Computed values

GFN1-xTB (tight binding) run on SiGe (R-3m), +0.75% biaxial strain in the (0001) plane finished: average volume per atom = 23.3 Å³ per atom
r²SCAN run on Cd₃Zn₃As₄ (P4̄2m, no. 111) (remark: doubtful) finished: near-Fermi-level density of states (DOS, window half-width ≈ 0.2 eV) = 0.108 states/eV per atom
PBE+D3(BJ) run on LuAP (LuAlO₃) (P6₃/mmc, no. 194) finished: computed min. direct gap = 3.932 eV
GW (G0W0 from PBE) run on NaLiSe (F4̄3m, no. 216) finished: computed bandgap = 4.09 eV
GGA-PBEsol run on GaSn3 (Fm-3m), at 3 GPa finished: near-Fermi-level density of states (DOS, window half-width ≈ 0.2 eV) = 0.578 states/eV per atom
AM05 run on Sb2V2P3Cl3 (Pmm2), at 1 GPa finished: average volume per atom = 21.4 Å³ per atom
SevenNet-l3i5 (machine-learned potential) run on InScN2 (P4/mmm) finished: shear modulus (VRH average) = 96.71 GPa, modulus of elasticity (Hill average) = 245.4 GPa, single-crystal elastic constant C11 = 323.6 GPa, single-crystal elastic constant C12 = 106.8 GPa, single-crystal elastic constant C13 = 114.2 GPa, single-crystal elastic constant C33 = 275.7 GPa
GGA-PBE run on Cs₂AuInBr₆ (Fm3̄m, no. 225) finished: theoretical density = 5.012 g/cc, average nearest-neighbor distance = 3.016 angstrom, unit-cell edge length a = 11.19 angstrom
GGA-PBE run on Co₅PdNi (Cm, no. 8) finished: magnetic moment per atom = 1.35 Bohr magnetons per atom
PET-OMAD-S+D3(BJ) (machine-learned potential) run on cubic double perovskite Sr₂CdWO₆ (Fm3̄m, no. 225), 2 GPa finished: average volume per atom = 13.4 Å³ per atom
LDA run on Zn₂Hg₂Se₃Te (Pm, no. 6), under uniaxial strain of -1.2% in the [100] direction finished: ΔE vs. the undeformed cell = 0.830 meV/atom, uniaxial stress σ (positive in tension) = -0.821 GPa
MEAM (force field) run on B2 cobalt aluminide finished: shear modulus (VRH average) = 110.8 GPa, modulus of elasticity (Hill average) = 270.8 GPa, single-crystal elastic constant C11 = 267.5 GPa, single-crystal elastic constant C12 = 110.1 GPa, single-crystal elastic constant C44 = 139.3 GPa [experiment: Young's modulus = 300 GPa]
PBE0 run on K3RbSeTe4 (R3m) finished: computed bandgap = 1.86 eV
LDA run on Ba₂CuWO₆ (Fm3̄m, no. 225), [110]–[001] shear strain: +1.2% finished: near-Fermi-level density of states (DOS, window half-width ≈ 0.2 eV) = 0.393 states/eV per atom, max. atomic spin moment m_s = 0.000 Bohr magnetons
PET-OMat-S (machine-learned potential) run on Bi₂FeAlO₆ (R3, no. 146), (0001) in-plane biaxial strain of -1% (remark: not the ground state) finished: ΔE vs. the undeformed cell = 2.534 meV/atom, average in-plane stress (tensile positive) = -3.424 GPa
Stillinger-Weber (force field) run on molybdenum ditelluride (MoTe₂), freestanding sheet (remark: without LO-TO splitting) finished: highest phonon wavenumber at q = 0 (without LO–TO splitting) = 331 cm-1
LDA run on HfSn₂GeO₈ (Cmm2, no. 35), under uniaxial strain of -1.5% in the [100] direction finished: hole effective mass m_h* harmonically averaged over directions = 1.534 m0, ΔE vs. the undeformed cell = 3.046 meV/atom, uniaxial stress σ (positive in tension) = -5.405 GPa
SCAN run on Hf3NbO8 (Cmmm) finished: near-Fermi-level density of states (DOS, window half-width ≈ 0.4 eV) = 0.409 states/eV per atom
AM05 run on Zn₂SSe (P3m1, no. 156), +3% biaxial strain in (0001), no Poisson relaxation finished: effective mass of electrons = 0.13 m0
LDA run on NiCo2S4 (Fd-3m) finished: near-Fermi-level density of states (DOS, window half-width ≈ 0.4 eV) = 0.517 states/eV per atom
MACE-MPA-0+D3(BJ) (machine-learned potential) run on In₃Al₂As₅ (I4̄m2, no. 119) finished: average volume per atom = 26.1 Å³ per atom
GGA-PBE run on Nb₂V₂CN₃ (Cmmm, no. 65) (remark: doubtful: it includes the strain energy of another functional's geometry) finished: formation energy = -0.85 eV/atom
MACE-MPA-0 (machine-learned potential) run on PdCoNi (P6̄m2, no. 187) finished: formation energy = 0.11 eV/atom
LDA run on InSc₂AlO₆ (R3, no. 146), (0001) in-plane biaxial strain of +1% finished: average volume per atom = 10.8 Å³ per atom
GGA-PBE run on In3GaSbAs3 (Pm) finished: unit-cell edge length a = 7.184 angstrom, b lattice parameter = 4.362 angstrom, lattice parameter c = 7.592 angstrom, theoretical density = 5.309 g/cc, average nearest-neighbor distance = 2.627 angstrom, interaxial angle β in the conventional cell = 90.03 deg
r²SCAN+rVV10 run on Ge₂Sb₄SeTe₇ (Cm, no. 8), under uniaxial strain of -1.6% in the [010] direction finished: distance from tellurium to the furthest atom in its first coordination sphere = 3.329 angstrom, average strain perpendicular to the loading direction = 0.552 %
MACE-MPA-0 (machine-learned potential) run on In₂Ga₃Al₃N₈ (Pm, no. 6) finished: shear modulus (VRH average) = 86.88 GPa, modulus of elasticity (Hill average) = 220.2 GPa
r²SCAN run on La₂Pd₂ZnSn (Pc, no. 7) finished: average volume per atom = 23.9 Å³ per atom
MACE-MPA-0 (machine-learned potential) run on Mn₂Ni₄ZnGe (C2/m, no. 12), under uniaxial strain of +1.2% in the [001] direction finished: ΔE vs. the undeformed cell = 0.435 meV/atom, uniaxial stress σ (positive in tension) = 0.960 GPa
vdW-DF-C09 run on Y₂InGaO₆ (P3̄m1, no. 164) (remark: doubtful) finished: hole effective mass m_h* harmonically averaged over directions = 3.457 m0
GGA-PBEsol run on SrHfO₂ (R3m, no. 160) (remark: doubtful) finished: effective mass of electrons = 0.90 m0
r²SCAN run on AgNiCu₂Al₄ (Pmmm, no. 47) finished: computed bandgap = 0.00 eV